{"compound": "BaSrCd2Sb4", "space_group": "P4/nmm", "system": "2 + 2 superlattice", "method": "HSE06", "mean atomic volume [Å³ per atom]": 31.0}
{"compound": "GeMg2N4Si", "space_group": "I-4", "method": "revTPSS", "remark": "doubtful", "reciprocal of the direction-averaged inverse hole effective mass [m_e]": 1.411}
{"compound": "CsCl-type GaRh", "method": "PBEsol", "electronic DOS in a window of about ±0.4 eV centered on the Fermi energy [states/eV per atom]": 0.448}
{"compound": "BCuHg2S2Se2", "space_group": "P-4", "system": "superlattice with 2/2 periodicity", "method": "MACE-MPA-0+D3(BJ) (machine-learned potential)", "mean atomic volume [Å³ per atom]": 20.6}